Simulation summary

crystal; symmetry; system; method; result
Ge5O16Pb7; #6; -; DFT-PBEsol; electron effective mass 0.37 m_e
Ba2CuO3; Immm; Al substituting for Cu, 1 in 5; DFT-HSE06; substitution energy -4.66 eV